First-principles data

r2SCAN meta-GGA predicts that monoclinic Cr3 Se8 Sn2 in C2/m has an rms vibrational amplitude of Cr in the a direction at 298 K of 0.085 Å, a root-mean-square displacement of chromium atoms along b at 298 K of 0.085 Å, a Cr c-axis RMS displacement at 298 K of 0.095 Å, an rms vibrational amplitude of Sn in the a direction at 298 K of 0.092 Å, a root-mean-square displacement of tin atoms along b at 298 K of 0.096 Å and a Sn c-axis RMS displacement at 298 K of 0.115 Å.
r2SCAN+rVV10 predicts that P3221 SiO2(01-11) on Fm-3m SrTe(100) has a W_sep of 0.52 J m-2 and an interface dipole barrier of 0.62 eV.